DFT results

## TiSnW2S4Se4, free-standing 2D crystal
r2SCAN meta-GGA results
work function Φ: 5.7 eV

## elpasolite Rb2NaYF6 (Fm-3m)
PBEsol0 results
calculated largest eigenvalue gap in the neighborhood of the Fermi level: 9.521 eV
calculated E_LUMO − E_HOMO: 9.521 eV

## rhombohedral GeSb2Se2Te2 (R3m)
rev-vdW-DF2 results
mean atomic volume: 28 A^3/atom

## hexagonal ordered Mg0.625Hg0.375 (P6_3/mcm)
r2SCAN meta-GGA results
length of lattice vector a: 8.261 Å
c-axis length: 5.805 Å
measured: a = 8.26 Å (Mn5Si3 type)

## orthorhombic TiNiGeV(100) (Pmn2_1), thickness t = 8.4 Å
DFT (PBEsol) results
remark: doubtful
mean nearest-neighbour distance: 2.450 Å
film thickness (nucleus to nucleus): 6.703 Å
minimum atomic pair distance r_min: 2.351 Å

## Si2GeN4 (P21/m), (010) surface, 4.4 Å film
DFT (PBE) results
electron affinity: 5.1 eV

## D0c Pt3Al
DFT (PBE) results
DOS near E_F (about ±0.2 eV): 0.485 states/eV per atom

## trigonal Ti3CN2 (P-3m1)
PET-OMAD-S (machine-learned potential) results
remark: without LO-TO splitting
top zone-centre optical mode: 676 1/cm